DFT results

Pd solute atom at the [001] symmetric tilt Σ5 (210) grain boundary in face-centred cubic Rh, solute on the Rh site 1.8 Å away from the interface plane, boundary area of 0.81 nm² per solute atom
functional: r²SCAN
remark: this method missed its lab check
segregation energy from a substitutional site in bulk Rh (negative if bound): -0.19 eV